Simulation summary

When AlCuSc2 in P4/mmm is calculated with r2SCAN, the Bader volume averaged over Sc sites is 12.1 Å³, the Bader volume averaged over Cu sites is 22.4 Å³ and the Bader volume averaged over Al sites is 26.4 Å³.
When Mg2InAl in I4/mmm is calculated with r2SCAN, the Bader volume averaged over Mg sites is 7.4 Å³, the Bader volume averaged over In sites is 36.6 Å³ and the Bader volume averaged over Al sites is 31.5 Å³.
We ran r2SCAN on C2GeMn4Si in P-6m2 and found that its Bader volume averaged over Mn sites is 9.1 Å³, its Bader volume averaged over Ge sites is 16.6 Å³, its Bader volume averaged over Si sites is 15.4 Å³ and its Bader volume averaged over C sites is 9.3 Å³.
When K2Pb2S6U in C2/m is calculated with r2SCAN+rVV10, the Bader volume averaged over K sites is 21.8 Å³, the Bader volume averaged over Pb sites is 24.9 Å³, the Bader volume averaged over U sites is 17.5 Å³ and the Bader volume averaged over S sites is 33.1 Å³.
When AsNb3S3 in P6_3/m is calculated with r2SCAN, the Bader volume averaged over Nb sites is 13.5 Å³, the Bader volume averaged over As sites is 20.6 Å³ and the Bader volume averaged over S sites is 24.3 Å³.
When CaMn2O14P4 in P1 is calculated with r2SCAN+U, the Bader volume averaged over Ca sites is 12.0 Å³, the Bader volume averaged over Mn sites is 8.1 Å³, the Bader volume averaged over P sites is 2.8 Å³ and the Bader volume averaged over O sites is 15.8 Å³.
When ZrPO4 in Cm is calculated with r2SCAN, the Bader volume averaged over Zr sites is 10.3 Å³, the Bader volume averaged over P sites is 8.5 Å³ and the Bader volume averaged over O sites is 15.5 Å³.
When BaMgSnTe3 in P2_1/m is calculated with r2SCAN+rVV10, the Bader volume averaged over Ba sites is 29.6 Å³, the Bader volume averaged over Mg sites is 7.4 Å³, the Bader volume averaged over Sn sites is 26.8 Å³ and the Bader volume averaged over Te sites is 50.2 Å³.
When Ni4P2Y in P4_2/mnm is calculated with r2SCAN, the Bader volume averaged over Y sites is 13.2 Å³, the Bader volume averaged over Ni sites is 11.3 Å³ and the Bader volume averaged over P sites is 15.4 Å³.
When Fr2CaTe2 in Ibam is calculated with r2SCAN+rVV10, the Bader volume averaged over Fr sites is 49.7 Å³, the Bader volume averaged over Ca sites is 16.0 Å³ and the Bader volume averaged over Te sites is 65.4 Å³.
When YCr6Ge6 in Amm2 is calculated with r2SCAN, the Bader volume averaged over Y sites is 14.8 Å³, the Bader volume averaged over Cr sites is 12.2 Å³ and the Bader volume averaged over Ge sites is 19.6 Å³.
When IrV9 in C2/m is calculated with r2SCAN, the Bader volume averaged over V sites is 12.2 Å³ and the Bader volume averaged over Ir sites is 22.5 Å³.
When Be5Ir in F-43m is calculated with r2SCAN, the Bader volume averaged over Ir sites is 32.4 Å³ and the Bader volume averaged over Be sites is 2.1 Å³.
We ran r2SCAN on As2LaNi5 in Immm and found that its Bader volume averaged over La sites is 19.9 Å³, its Bader volume averaged over Ni sites is 12.7 Å³ and its Bader volume averaged over As sites is 16.8 Å³.
We ran r2SCAN on Au5Ba7 in C2/m and found that its Bader volume averaged over Ba sites is 35.2 Å³ and its Bader volume averaged over Au sites is 48.5 Å³.
When Sc2GeSb in Cmcm is calculated with r2SCAN, the Bader volume averaged over Sc sites is 12.2 Å³, the Bader volume averaged over Ge sites is 28.2 Å³ and the Bader volume averaged over Sb sites is 36.4 Å³.
We ran r2SCAN+rVV10 on Ag2SnTe2 in Pm and found that its Bader volume averaged over Ag sites is 21.2 Å³, its Bader volume averaged over Sn sites is 27.7 Å³ and its Bader volume averaged over Te sites is 34.4 Å³.
When IrPV in Pnma is calculated with r2SCAN, the Bader volume averaged over V sites is 9.9 Å³, the Bader volume averaged over Ir sites is 17.2 Å³ and the Bader volume averaged over P sites is 13.5 Å³.
We ran r2SCAN+rVV10 on BrO2U in Cmcm and found that its Bader volume averaged over U sites is 16.0 Å³, its Bader volume averaged over O sites is 14.6 Å³ and its Bader volume averaged over Br sites is 37.7 Å³.
We ran r2SCAN on B14NiSc4 in P4/mnc and found that its Bader volume averaged over Sc sites is 9.9 Å³, its Bader volume averaged over Ni sites is 10.3 Å³ and its Bader volume averaged over B sites is 9.1 Å³.
We ran r2SCAN on NdNi2P2 in I4/mmm and found that its Bader volume averaged over Nd sites is 17.5 Å³, its Bader volume averaged over Ni sites is 11.5 Å³ and its Bader volume averaged over P sites is 16.6 Å³.
When O4Pb2Si in P-1 is calculated with r2SCAN, the Bader volume averaged over Pb sites is 24.0 Å³, the Bader volume averaged over Si sites is 2.8 Å³ and the Bader volume averaged over O sites is 15.5 Å³.
When C8H6Cl3NO in Pc is calculated with r2SCAN+rVV10, the Bader volume averaged over C sites is 8.8 Å³, the Bader volume averaged over H sites is 5.2 Å³, the Bader volume averaged over O sites is 17.7 Å³, the Bader volume averaged over N sites is 14.1 Å³ and the Bader volume averaged over Cl sites is 28.0 Å³.
We ran r2SCAN+rVV10 on Ag5Au2Te4 in C2/m and found that its Bader volume averaged over Ag sites is 20.3 Å³, its Bader volume averaged over Au sites is 22.4 Å³ and its Bader volume averaged over Te sites is 34.4 Å³.